Computed values

bare monoclinic HfO2(001), F atom (bonded to 2 Hf of the surface; one of 2 alike) of reacted XeF2 (split into Xe (on Hf) and 2 × F (on Hf)), coverage 0.95 per nm²
functional: r2SCAN ΔSCF on r2SCAN+rVV10 geometries
remark: not checked against measurements; the surface is metastable, as it has a lower form; other products may be lower
F 1s binding energy shift relative to F bonded to Xe in gas-phase XeF2: -1.00 eV
initial-state contribution to the F 1s core-level shift relative to F bonded to Xe in gas-phase XeF2: -0.06 eV
electronic relaxation part of the fluorine 1s XPS shift, referenced to F attached to Xe in XeF2 vapour: -0.94 eV

clean AlN(10-10), F atom (in F4Mo; bonded to Mo) of reacted MoF6 (split into F4Mo (on Al and N) and 2 × F (on Al)), areal coverage of 1.08 per square nanometer
functional: r2SCAN ΔSCF on r2SCAN+rVV10 geometries
remark: not checked against measurements; other products may be lower; less sure, as electrons probably drifted into a level that the hole pulls down
F 1s binding energy shift relative to F bonded to Mo in gas-phase MoF6: -3.46 eV
electronic relaxation part of the fluorine 1s XPS shift, referenced to F attached to Mo in MoF6 vapour: -2.12 eV